Simulation summary

Cu1 Mo1 Ti2 (P4/mmm) by EAM (force field) (remark: doubtful: it relaxed to a cell whose proportions differ from the given one's by over 8%) → volume 16 Å^3/atom
Al4 In1 P3 Sb2 (Cm) by HSE06 → computed widest DOS gap near the Fermi level E_F 1.576 eV, computed HOMO-LUMO energy gap ΔE_HL 1.576 eV
Cd2 S1 Te3 Zn2 (Pm), neutral Te-on-S antisite defect, 32-atom cell by HSE06 → computed widest DOS gap near the Fermi level E_F 1.784 eV, computed HOMO-LUMO energy gap ΔE_HL 1.784 eV
Se4 Sn1 Zn2 (P-42m) by HSE06 → computed energy band gap 1.5 eV
F6 Li2 Nb1 (P-31m), (10-10)-oriented surface, 12.8 Å film by HSE06 → density of states within about 0.2 eV of the Fermi energy 0.560 states/eV per atom
Ag3 Br1 Se3 Te1 (R3m), As substitutional on Se, 1 in 12 by vdW-DF-C09 (remark: doubtful: it includes the strain energy of another functional's geometry) → substitution energy E_sub 0.9 eV
Al5 Co1 Cu3 Ni1 (P4mm), (110)-oriented surface, 8.2 Å film by r2SCAN+rVV10 → density of states within about 0.2 eV of the Fermi energy 0.318 states/eV per atom, spin polarisation in the vicinity of the Fermi level 6.34 %, largest local spin magnetic moment μ_spin 1.212 μB
Al1 N8 Sc1 Y6 (P2/m), neutral Y vacancy (site 1 of 4), 32-atom cell by r2SCAN (remark: doubtful: the moment doesn't fit the electron count, so bands are partly filled on this k-mesh) → total magnetization of the cell 1.908 μB, largest local spin magnetic moment μ_spin 0.368 μB
H1 N1 Sr1 (I4mm) by r2SCAN → electron effective mass 0.32 m₀
Al1 Pb2 Zr5 (I4/mcm), (101)-oriented surface, 4.9 Å film by PBEsol → density of states within about 0.2 eV of the Fermi energy 1.213 states/eV per atom
PdNi2Al3 (P4/mmm), (101) surface, 5.5 Å film by PBEsol → surface energy 2.1 J/m²
C3 Hf1 Ti2 (I4/mmm) by PBEsol → density of states within about 0.4 eV of the Fermi energy 0.155 states/eV per atom
Mn2 Pb1 Sn3 (Fmm2) by MACE-MPA-0 (machine-learned potential) → Voigt–Reuss–Hill shear modulus 28.79 GPa, isotropic Young's modulus in the Voigt–Reuss–Hill (VRH) scheme 71.52 GPa, highest phonon frequency at q = 0 for the cell used in the calculation 152.8 cm⁻¹, formation energy referenced to the I4/mcm phases of MnSn2 and MnPb2 22.18 meV/atom, Poisson's ratio (Voigt–Reuss–Hill average) 0.242, polycrystalline longitudinal elastic wave velocity v_l 3.126 km s⁻¹
C2 In1 Sb1 V4 (P-6m2) by PET-OMAD-S (machine-learned potential) → elastic stiffness constant C44 70.05 GPa, Poisson's ratio (Voigt–Reuss–Hill average) 0.290, polycrystalline longitudinal elastic wave velocity v_l 5.819 km s⁻¹, speed of sound (shear waves, polycrystal) 3.163 km s⁻¹, elastic Debye temperature θ_D 445.8 K
Cd2 S1 Se2 Zn1 (Pm) by DD-r2SCANH → computed widest DOS gap near the Fermi level E_F 2.117 eV, computed HOMO-LUMO energy gap ΔE_HL 2.117 eV
Ba1 Ga1 Zn1 (P6_3/mmc), (11-20)-oriented surface, 4.4 Å film by rev-vdW-DF2 → work function φ 3.0 eV
Ca1 Ge1 N4 Si1 Zn1 (I-4) by MACE-MPA-0 (machine-learned potential) → bulk elastic modulus 151 GPa
MgSc2In (P4/mmm) by HSE06 → density of states within about 0.4 eV of the Fermi energy 0.579 states/eV per atom
Nb4 O12 V1 (P1), Ti substitutional on Nb (site 2 of 4), 1 in 8 by r2SCAN → substitution energy E_sub -0.3 eV
TiTaC2 (I41/amd) by LDA → density of states within about 0.4 eV of the Fermi energy 0.286 states/eV per atom
Mg3Y3PtPd2 (P-62m) by HSE06 → density of states within about 0.2 eV of the Fermi energy 0.575 states/eV per atom
Y6IrO12 (R-3), Hf substituting for Y, 1 in 12 by vdW-DF2 (remark: doubtful: the run may have ended in a false, metastable or unconverged electronic or spin state) → total magnetization of the cell 2.876 μB, largest local spin magnetic moment μ_spin 1.438 μB
K3WO3F3 (R3), Ba substituting for K (site 2 of 3), 1 in 12 by HSE06 (remark: doubtful: it includes the strain energy of another functional's geometry) → substitution energy E_sub 0.0 eV
Cu1 Pd6 Zn2 (Fmmm), (100)-oriented surface, 4.0 Å film by PET-OMAD-S (machine-learned potential) → surface energy 1.7 J/m²